Crystal  System  Method  Remark  Length of the shortest cell axis [angstrom]  Length of the second-longest cell vector [angstrom]  Largest lattice constant [angstrom]  V per formula unit [Å³]  Maximum atomic displacement from ideal positions [angstrom]
TiO2 (anatase, 16 f.u.) with 1 of the Ti sites occupied by Pb and 1 of the O sites vacant  lowest-energy ordering sampled, stress-free Pm structure  r2SCAN+rVV10  not checked against measurements  3.774  3.786  9.640  34.43  0.98